Computed values

r2SCAN+rVV10 predicts that Pm-3m HoRh(110) on P-3m1 MgAl2C2(0001) has a minimum distance across the interface d_min of 2.51 angstrom and a potential step due to the interface dipole of 0.43 eV.